Calculated properties

## Cu2WS2Se2 (Cmm2), nanosheet, 1 layer
PBE+D3(BJ) results
electron effective mass m*: 1.17 mₑ

## 3R-WS2 (R3m), sheet, 2 layers
DFT-LDA results
electron effective mass m*: 0.63 mₑ